DFT (r2SCAN) gives an O atom (neighbours Ga at 1.82 Å (which has 4 O), Ga at 1.94 Å (4 O), Ga at 1.94 Å (5 O); H at 2.29 Å; 2.29 Å from the defect) at an O vacancy with one H 2.2 Å away (charge -1; as H on metal; the missing O was bonded to 2 Ga and 1 Zn; the metals nearest to the vacant site are Ga at 1.4 Å, Ga at 1.6 Å, Zn at 2.4 Å, Ga at 2.7 Å and Zn at 3.1 Å) in amorphous Ga-Zn oxide (Ga:Zn = 5:1) (remark: not checked against measurements; a learned potential made the glass; metals trap two of the electrons; without the cell's charged background, about 0.2 eV higher per unit of positive charge; with the core hole its sign may differ) an initial-state O 1s binding-energy shift (relative to its element's mean in the defect-free film) of -0.57 eV and an initial-state O 1s binding-energy shift (relative to the same atom without the defect) of -0.50 eV.

rev-vdW-DF2 predicts that the reaction Hf(MeCp)(NH)* → Hf(NH)* + (MeCp)* on Hf/N-terminated HfN(100) (remark: this method missed its lab check; close to its periodic image, so may depend on the cell's size) has an activation barrier from the adsorbed reactant of 1.84 eV.

PBEsol ΔSCF on r2SCAN+rVV10 geometries predicts that a surface O atom (bonded to 2 H and 3 Mg; donating 2 H bonds to O; 0.3 Å above the adsorbate-free surface's top heavy atom) beside reacted acetylacetone (enol) (split into C5H7O2 (with no bond to the surface) and H (on O)) on hydroxylated MgO(111), with 13.1 bridging OH per nm² (coverage 1.09 per nm²) (remark: other products may be lower) has a core-level O 1s binding energy (from the vacuum level of the adsorbate-free surface, calibrated to one measured line) of 535.66 eV and a core-level O 1s binding-energy shift (relative to the substrate's own line) of 3.30 eV.

PBEsol at r2SCAN's lattice predicts that a lithium-on-gallium substitution in zinc-blende gallium arsenide in F-43m (charge -2, Td symmetry, local vibrational mode: the only one, 3-fold degenerate) has a harmonic wavenumber (64-site cell, one k-point) of 449 cm-1.

rev-vdW-DF2 predicts that the surface reaction Si3H8* → SiH3SiHSiH3* + H* on NiSi (111), Ni/Si-terminated, carrying 1.9 EtCp per nm² beforehand (supercell area of 1.54 nm²) (remark: this method missed its lab check on clean surfaces' barriers) has an activation barrier from the adsorbed reactant of 0.03 eV, a reverse activation barrier from the separately adsorbed products of 1.34 eV and an energy of the transition state relative to the gas-phase reactant of -0.60 eV.

PBEsol on r2SCAN geometries gives Li_i in amorphous Ni50Zr50 (relaxed from the largest voids, site-averaged) (remark: the same calculation in r2SCAN missed its lab check; a learned potential made the glass; some hops end in hardly any well; single hops understate the barrier to diffusion) a barrier of the easiest single hop of 0.76 eV.

PBEsol on rescaled r2SCAN geometries gives a pair of substitutional molybdenum (replacing aluminum) and interstitial oxygen atoms in aluminum (Al) in Fm-3m (108-site supercell, pair separation 3.44 Å, 2 common host neighbors, O coordinated by 4 Al) (remark: not checked against measurements; may not be converged with the k-mesh) a binding energy (positive if they attract) of -0.004 eV.

binary-encounter-Bethe (BEB) theory on G0W0 levels//ωB97X-D3(BJ) gives gaseous GeMe3Cl (name: chlorotrimethylgermane) (remark: not checked against measurements) an electron energy at the peak of the ionization cross section of 68 eV.

DFT (PBEsol) gives the band of the antisymmetric N-C stretch of CH3 bonded to N (mixed with the rock of CH3 bonded to N; one mode per cell) at the reacting site before the step NMe2* + H* → HNMe2 (earlier: HNMe2 dissociates at a bond to H) on clean Mo(110) surface (1.1 nm² surface cell) (remark: such values missed their lab check in r2SCAN+rVV10) a harmonic wavenumber of 1102 cm-1.

LAK on r2SCAN geometries gives an O atom (of a hydroxyl; neighbours Zn at 2.01 Å (which has 4 O), Zn at 2.04 Å (4 O), Zn at 2.11 Å (4 O); H at 0.992 Å; 0.99 Å from the defect) at interstitial H (charge -1; as a hydroxyl; nearest metals Zn at 2.4 Å, Ga at 2.4 Å, Zn at 2.5 Å, Zn at 2.7 Å and Zn at 2.7 Å) in amorphous gallium-zinc oxide (1:5 Ga:Zn) (remark: such values missed their lab check; a learned potential made the glass; metals trap two of the electrons, and in HSE06 such forms are almost never as stable as charge +1; includes a lasting rearrangement of the glass; the sign means little, as η is near 1) a quadrupole coupling C_Q of ¹⁷O of 3.74 MHz and a field-gradient asymmetry η of 0.95.

LAK on r2SCAN geometries predicts that an In atom (bonded to 5 O; 3.35 Å from the defect) at interstitial H (charge -1; as H on metal; nearest metals In at 1.8 Å, In at 2.1 Å, In at 2.8 Å, In at 3.1 Å and In at 3.2 Å) in amorphous indium-zinc oxide (5:1 In:Zn) (remark: such values missed their lab check, which had only other elements; a learned potential made the glass; usually not the lowest form at this charge) has a quadrupole coupling C_Q of ¹¹⁵In of -116 MHz.

r2SCAN molecular dynamics predicts that the recoil ejection of WCl2 from the surface of initially bare W(110), then modified (added Cl: 7.1 per nm²) (kick along the outward normal to the group WCl2 as a whole with ligands that it shared with its neighbours, which has 10 W-W and 4 Cl-W bonds to the surface and whose W lies 1.93 Å below the highest atom, 0.85 nm² cell at 0 K, one trajectory after a recoil of 11.87 eV) has a force pulling the WCl2 back (at 17.2 fs) of 4.40 eV/Å, a force pulling the WCl2 back (at 36.1 fs) of 4.58 eV/Å, a force pulling the WCl2 back (at 60.17 fs) of 3.28 eV/Å, a force pulling the WCl2 back (at 84.88 fs) of 2.96 eV/Å, a force pulling the WCl2 back (at 114.19 fs) of 3.04 eV/Å and a force pulling the WCl2 back (at 154.38 fs) of 2.04 eV/Å.

PBE0-D3(BJ) on r2SCAN+rVV10 geometries predicts that the reaction Zn-O + H2O → Zn-OH + H-O of one molecule with one Zn-O bond in ZnSnO3 with an amorphous structure (site: one bond selected for low TS energy, length: 2.01 Å, attacked Zn neighbours: 4 O, leaving O neighbours: 2 Sn + 1 Zn, angles to the bond at O: 98°, 132°) (remark: the same calculation in r2SCAN+rVV10 missed its lab check on reaction energies; a learned potential made the glass; other bonds change too; the search is unsure in glasses with a metal; includes a lasting rearrangement of the glass) has a reaction energy (from the free gas and the empty glass, negative if favourable) of -0.19 eV.

r2SCAN+rVV10 predicts that an unsupported 6-cation-layer (001) slab cleaved from ferroelectric o-HfO2 (Pca21) (P along c, 1×2 supercell, 2 × (OH⁻ on the P+ face, H⁺ on the P− face), 1 Al_Hf and 1 F_O per 52 Å² cell, dopants in the surface cation layer of the P− face) (remark: not checked against measurements) has a mean change on doping in the bond vectors of cation layer 1 (counted from the polarization's positive face) of 0.00 Å, a mean change on doping in the bond vectors of cation layer 2 (counted from the polarization's positive face) of 0.01 Å, a mean change on doping in the bond vectors of cation layer 3 (counted from the polarization's positive face) of 0.02 Å, a mean change on doping in the bond vectors of cation layer 4 (counted from the polarization's positive face) of 0.05 Å, a mean change on doping in the bond vectors of cation layer 5 (counted from the polarization's positive face) of 0.17 Å and a mean change on doping in the bond vectors of cation layer 6 (counted from the polarization's positive face) of 0.36 Å.

RPBE//rev-vdW-DF2 gives Si₂Cl₆* dissociation into SiCl₂SiCl₃* and Cl* on Si-terminated NbSi₂(10-12) with 5.2 preadsorbed Br atoms per nm² (lateral cell area: 1.53 nm²) (remark: DFT didn't follow the whole path; it binds differently on the clean surface) an energy of the transition state less that on the clean surface, both relative to the gas of 0.93 eV.

HSE06 on r2SCAN geometries predicts that a Zn atom (bonded to 4 O; 2.44 Å from the defect) at interstitial H (charge +1; as a hydroxyl; nearest metals Ga at 2.3 Å, Zn at 2.4 Å, Zn at 2.5 Å, Ga at 2.7 Å and Ga at 2.8 Å) in amorphous gallium-zinc oxide (1:1 Ga:Zn) (remark: such values missed their lab check; a learned potential made the glass) has a quadrupole coupling C_Q of ⁶⁷Zn of 24.0 MHz.